Simulation summary

Compound & Symmetry & System & Theory & Remark & Result \\
\hline
hydroxyl-terminated α-Al$_2$O$_3$(0001) at a bridging OH coverage of 15.3 nm⁻² & - & N atom (in C9H24HfN3; bonded to 2 C and Hf; one of 3 alike) of the adsorbed product of the step O-H* + Hf(NEtMe)4 → O-Hf(NEtMe)3* + HNEtMe, θ = 0.73 nm⁻² & HSE06 ΔSCF on r2SCAN+rVV10 geometries & its lab check passed, but had no case like this; the product may have lower forms & core-level N 1s binding energy (from the vacuum level of the adsorbate-free surface, calibrated to one measured line) 401.23 eV \\
rhombohedral MoS$_2$ & - & zinc in an interstitial position (Zn$_{i}$) & r2SCAN+rVV10 with HSE06 band edges & a lower state may be missing & transition level above valence band (+2/+1) 0.70 eV; transition level below conduction band (+2/+1) 0.72 eV; transition level above valence band (+1/0) 1.02 eV; transition level below conduction band (+1/0) 0.41 eV \\
the gas-phase dissociative electron attachment e⁻ + WHF2 → WHF + F⁻ & - & - & B2GP-PLYP-D3(BJ)//ωB97X-D3(BJ) & not checked against measurements; a ground state's spin is unsure & thermochemical threshold energy at 0 K 2.55 eV \\
the reaction CNH2* → NH2* + C* on Mo(111) & - & - & RPBE//rev-vdW-DF2 & - & activation barrier from the adsorbed reactant 0.82 eV \\
Cl in place of one Si atom 5.1 Å below the Si-terminated PtSi(011) surface & - & axes b < a < c & r2SCAN+rVV10 on rescaled rev-vdW-DF2 geometries & the same calculation in rev-vdW-DF2 missed its lab check on pure metals & substitution energy (Cl taken from gaseous HCl minus ½ H2, Si returned to solid Si) 3.20 eV \\
amorphous In-Ga-Zn oxide (In:Ga:Zn = 1:2:1) & - & O atom (bonded to 1 In and 3 Ga; 3.30 Å from the defect) at an O vacancy (charge 0; the missing O was bonded to 1 In and 2 Ga; nearest metals In at 1.6 Å, Ga at 1.7 Å, Ga at 2.1 Å, Ga at 3.5 Å and Ga at 3.7 Å) & HSE06 on r2SCAN geometries & such values missed their lab check; a learned potential made the glass & quadrupole coupling C_Q of ¹⁷O -2.57 MHz \\
gaseous BH3(CO) & - & name: carbonyltrihydridoboron & B2GP-PLYP-D3(BJ)//ωB97X-D3(BJ) & not checked against measurements & vertical ionization energy 12.18 eV; adiabatic ionization energy (the cation is rearranged) 10.49 eV; adiabatic electron affinity 0.09 eV; anion vertical detachment energy 1.25 eV \\
dissociation of adsorbed CH$_3$CH$_2$CH$_2$CH$_2$ into adsorbed CH$_3$CH$_2$CHCH$_2$ and H on Ru(10$\bar{1}$1) & - & - & optB88-vdW//rev-vdW-DF2 & the same calculation in rev-vdW-DF2 missed its lab check & activation barrier from the adsorbed reactant 0.22 eV \\
bare W(110) & - & reaction Ru(EtCp)2 → C14H17Ru* + H* (by C-H scission; Ru(EtCp)2 = bis(ethylcyclopentadienyl)ruthenium), 1.13 nm² cell, gas at 10 Pa & transition-state theory on optB88-vdW//r2SCAN+rVV10 & r2SCAN+rVV10 missed its lab check on sticking probabilities; crowded by its periodic images & log10 of the reverse rate constant in s⁻¹ (250 °C) 4.4; log10 of the reaction probability per collision (250 °C) 0.0 \\
HfO2/SiO2 on Si(001) (model 2) & - & mean line of the regular Si atoms inside the amorphous SiO2 on the channel's lower face in a stack & PBEsol on HSE06 geometries & one small model of the interface; the frozen core made Si's shifts 12% too large in test molecules & standard deviation over atoms of the initial-state Si 2p shift 0.31 eV \\
polar orthorhombic (Pca21) Hf0.5Zr0.5O2 with Ga on 3.12% of the cation sites and F on 1.56% of the anion sites & - & stress-free, one quasi-random Zr16Hf15GaO63F cell, uniform polarization reversal with oxygen crossing the cation planes, through Pbcm & DFT-r2SCAN & not checked against measurements & switching barrier 152.0 meV per formula unit; energy of the reversed state relative to the start, with the dopants left in place -0.7 meV per formula unit; spontaneous polarization (half the charge switched along c) 70.1 μC/cm² \\
tetragonal (P42/nmc) HfO2 with Be on 3.12% of the cation sites and compensating vacancies on 1.56% of the O sites & - & stress-free, one quasi-random Hf31BeO63 cell & DFT-HSE06 & not checked against measurements; the tetragonal cell is distorted, and is tetragonal only on average & shortest edge of the pseudocubic cell 5.064 Å; middle edge of the pseudocubic cell 5.072 Å; longest edge of the pseudocubic cell 5.186 Å \\
amorphous phase of Si$_2$N$_2$O & - & one Kr atom, diffusion bottleneck of a single cell, ring with 6 Si, 5 N and 1 O, center 1.72 Å from the nearest atom of the guest-free host, shortest contact d(Kr–Si) = 2.35 Å & PBE0-D3(BJ) on r2SCAN+rVV10 geometries & not checked against measurements; a learned potential made the glass; bonds of the glass change & barrier to permeation (highest point of the easiest path through the glass, relative to the free gas) 6.20 eV; barrier to diffusion (highest point of the easiest path through the glass, relative to the lowest site) 5.85 eV \\
Nb-site V at the (11$\bar{2}$0) 180° domain boundary in R3c LiNbO$_3$ & - & on the Y wall with the defect in charge state 0 at (0, 0, 0) of the paraelectric parent's rhombohedral cell, one defect every 82 Å² of wall & LDA on r2SCAN+rVV10 geometries & not checked against measurements & barrier for the wall to step through the defect (easier direction) 0.211 eV; barrier for the wall to step through the defect (harder direction) 0.212 eV; highest overall climb for the wall to pass the defect (easier direction) 0.323 eV; highest overall climb for the wall to pass the defect (harder direction) 0.327 eV; barrier for the same area of wall without the defect 0.141 eV \\
SiO$_2$/Si$_{0.75}$Ge$_{0.25}$(001) stack with the Si$_{0.75}$Ge$_{0.25}$ coherently strained to silicon & - & O atom (bonded to 2 Si at 1.61 Å with an angle of 158°; 3.4 Å from the defect's centre; 2.2 Å into the amorphous SiO2 from the interface) at interstitial H (charge +1; 4.5 Å into the amorphous SiO2 from the interface) in a stack & r2SCAN ΔSCF on HSE06 geometries & atoms' shifts narrowly missed their lab check; one small model of the interface; the alloy is an ordered stand-in & core-level O 1s binding-energy shift (relative to the mean line inside the amorphous SiO2 without the defect) 0.50 eV \\
α-AlF$_3$(01$\bar{1}$2), 5c site & - & reaction Al* + 3 F* + SiBr4(g) → Al vacancy + AlF2Br(g) + SiFBr3(g) at a top Al atom (originally bonded to 5 F), 1.92 nm² supercell & RPBE//r2SCAN+rVV10 & r2SCAN+rVV10 missed its lab check on which materials etch & overall reaction energy per atom removed 2.97 eV \\
amorphous Al$_2$O$_3$/amorphous InGaZnO$_4$ heterostructure & - & Al atom (bonded to 4 O at 1.74 to 1.81 Å; 3.0 Å from the defect's centre; 1.3 Å into the amorphous Al2O3 from the interface) at an O vacancy (charge +2; 2.0 Å into the amorphous Al2O3 from the interface) in a stack & HSE06 ΔSCF & atoms' shifts narrowly missed their lab check; one small model of the interface; includes a wider rearrangement of the stack; the frozen core made Al's shifts 12% off in test molecules; not converged with the cell's size & core-level Al 2p binding-energy shift (relative to the mean line inside the amorphous Al2O3 without the defect) 0.60 eV \\
non-polar orthorhombic (Pbcn) HfO2 with Al on 12.5% of the cation sites and Nb on 12.5% of the cation sites & - & stress-free, one quasi-random Hf24Al4Nb4O64 cell & r2SCAN+rVV10 & - & volume per cation site 34.89 Å³ \\
Mg-doped wurtzite ZnO with Mg on 16.7% of cation sites & - & (0001) layer under equibiaxial strain of +1%, one Zn$_{40}$Mg$_8$O$_{48}$ special quasi-random cell, domain-wall-free polarity inversion through the h-BN-like layered structure & r2SCAN+rVV10 & not checked against measurements & switching barrier 172.3 meV per formula unit; energy of the reversed state relative to the start, with the dopants left in place -0.1 meV per formula unit \\
zinc-blende BAs & - & nickel in an interstitial position (Ni$_{i}$), neutral point defects, number density 1·10²⁰ cm⁻³ & PBEsol (partly with r2SCAN force constants) + T-matrix and Boltzmann transport & the same calculation in r2SCAN missed its lab check & lattice thermal conductivity at 300 K (free paths limited by boundaries to 20 nm) 20.8 W/(m K); lattice thermal conductivity at 300 K (free paths limited by boundaries to 100 nm) 64.4 W/(m K); lattice thermal conductivity at 300 K (free paths limited by boundaries to 1000 nm) 139 W/(m K) \\
a-HfO$_2$ (6.7 OH/nm²) & - & surface O atom (bonded to H and Hf; accepting an H bond from O, donating an H bond to O; 1.5 Å below the surface's top heavy atom; one of 2 alike) & HSE06 ΔSCF on r2SCAN+rVV10 geometries & its lab check passed, but had no case like this; one small patch, and a learned potential made the glass & core-level O 1s binding energy (from the vacuum level, calibrated to one measured line) 535.17 eV; core-level O 1s binding-energy shift (relative to the substrate's own line) 0.82 eV \\
Si(100)-(2×1), with one OH and one H on each dimer, and every OH on the same side of the row & - & etch step (*Si)2(*SiH)Si(OH) + HF(g) + H2O(g) → (*Si)2(*SiH)SiF + H2O(g) + H2O(g) (HF replacing OH, with H2O as the proton's relay), 1.18 nm² cell & ωB97M-V//r2SCAN+rVV10 & not checked against measurements & co-adsorption energy of both molecules before reaction (negative if bound) -1.37 eV; reaction energy (from the separated reactants to the separated products) -0.33 eV; reaction energy (from the separated reactants to the adsorbed products, before desorption) -1.13 eV; desorption energy of both gaseous products 0.80 eV \\
zinc-blende GeSi & F-43m & Ca on Si's site, ordered model, charge -2, Ca relaxed off the site, no free-carrier scattering, 1e20 defects/cm³ & HSE06 (partly with r2SCAN force constants) + T-matrix and Boltzmann transport & the same calculation in r2SCAN missed its lab check on dopants that give free carriers; from a small supercell, whose images affect the defect strongly; the real, disordered material conducts heat much less well & lattice thermal conductivity at 300 K (free paths limited by boundaries to 20 nm) 6.69 W/(m K); lattice thermal conductivity at 300 K (free paths limited by boundaries to 100 nm) 11.8 W/(m K); lattice thermal conductivity at 300 K (free paths limited by boundaries to 1000 nm) 18.6 W/(m K) \\
amorphous In-Ga-Zn oxide (In:Ga:Zn = 4:2:3) & - & O atom (bonded to 1 In, 2 Ga and 1 Zn; 2.89 Å from the defect) at an O vacancy (charge +2; the missing O was bonded to 2 In, 1 Ga and 1 Zn; nearest metals Ga at 2.1 Å, In at 2.4 Å, In at 2.5 Å, Zn at 2.7 Å and In at 3.0 Å) & LAK on r2SCAN geometries & such values missed their lab check; a learned potential made the glass & quadrupole coupling C_Q of ¹⁷O -1.68 MHz \\